compound  space group  case  functional  remark  result
CdAlGaSe3Te  P1  +3% biaxial strain in the (100) plane  PET-MAD-S 1.6+D3(BJ) (machine-learned potential)  -  volume 28.1 Å³/atom
BaNOY  No. 123  -  MACE-MPA-0 (machine-learned potential)  -  bulk modulus 100 GPa
HgS5Zn4  No. 82  -  DFT-PBEsol  without LO-TO splitting  highest zone-center phonon 327 cm-1
AsAuSr2  No. 166  -  DFT-PBEsol  without LO-TO splitting  highest zone-center phonon 150 cm-1